Calculated properties

Task: estimate the HSE06+D3(BJ) result for C<sub>7</sub>H<sub>7</sub>NO<sub>3</sub>S in P-1, No. 2 (pressure: 4 GPa).
Answer: theoretical band gap 2.66 eV

Task: estimate the PBE0 result for Nb<sub>2</sub>Sn<sub>3</sub>S<sub>10</sub> in C2/m, No. 12 (+3% shear, axes [010] and [100]) (remark: doubtful: the cells may differ in a second way, such as a distortion that only some of them made, so their differences needn't come from the stated change).
Answer: theoretical band gap 1.38 eV

Task: estimate the r2SCAN+D3(BJ) result for CaSbO<sub>3</sub> in R-3, No. 148.
Answer: theoretical band gap 0.00 eV

Q: What does PBEsol+DMFT give for Nb<sub>6</sub>ON<sub>5</sub> in I4/mmm, No. 139?
A: The theoretical band gap is 0.00 eV.

Task: estimate the BEEF-vdW result for MgLa<sub>2</sub>Co<sub>2</sub> in Cmmm, No. 65 (under uniaxial strain of +2.4% in the [001] direction).
Answer: theoretical band gap 0.00 eV

Q: What does GW (G₀W₀@r2SCAN) give for C<sub>10</sub>H<sub>8</sub>BrN<sub>3</sub>O<sub>2</sub> in P2<sub>1</sub>/m, No. 11?
A: The theoretical band gap is 4.89 eV.

Q: What does optB88-vdW give for Mn<sub>3</sub>Fe<sub>3</sub>Co<sub>2</sub>Ni<sub>2</sub> in P4mm, No. 99 ((001) plane strained biaxially by -2.25%) (remark: doubtful)?
A: The theoretical band gap is 0.00 eV.

Task: estimate the AM05 result for hexagonal strontium nickelate ((11-20) plane strained biaxially by +2.4%).
Answer: theoretical band gap 0.87 eV